Calculated properties

At the DFT (PBEsol) level, WReS2Se2 (space group P-6m2, No. 187) shows a density of states N(E) averaged over approximately E_F ± 0.2 eV of 0.488 states/eV per atom.